Calculated properties

- In5AlAs6 (Pm), neutral As-on-In antisite (site 3 of 5), 24-atom cell, from the pure elements: HSE (remark: doubtful: it includes the strain energy of another functional's geometry) ΔE_f 2.01 eV